Computed values

| crystal | symmetry | system | theory | remark | result |
|---|---|---|---|---|---|
| Si3C2 | Cm | - | MEAM (force field) | doubtful: it relaxed to a cell whose proportions differ from the given one's by over 8% | V/N 11.9 Å³/atom |
| beta-NaS | - | biaxially strained by +3% in the (0001) plane | PBE | doubtful | directional harmonic mean hole mass ⟨1/m<sub>h</sub>*⟩⁻¹ 1.046 m0 |
| HfZr | Cm | - | PBEsol | - | calculated density 10.16 g/cm3; avg. NN distance r<sub>NN</sub> 3.103 Å; lattice parameter a 11.54 Å; cell parameter along the b axis 3.172 Å; lattice constant c 7.451 Å; angle between the a and c axes of the conventional cell 104.1 degrees |
| Co<sub>2</sub>NiSi<sub>6</sub> | Fmmm | - | PBEsol | - | mean density of states in a window of roughly ±0.4 eV centred on E<sub>F</sub> 0.274 states/eV per atom |
| Br<sub>2</sub>Mg<sub>4</sub>NSb | I-4m2 | - | SevenNet-0 (machine-learned potential) | - | formation energy -0.70 eV per atom |
| F<sub>6</sub>MnNaV | P4<sub>2</sub>nm | biaxially strained by -0.5% in the (001) plane | LDA | - | magnetization M 0.78 Bohr magnetons per atom |
| LuO<sub>4</sub>Ta | R-3m | - | r²SCAN | - | calculated bandgap 3.10 eV |
| rhombohedral Bi | R-3m | at 1.5 GPa | PW91 | doubtful | mean density of states in a window of roughly ±0.2 eV centred on E<sub>F</sub> 0.063 states/eV per atom |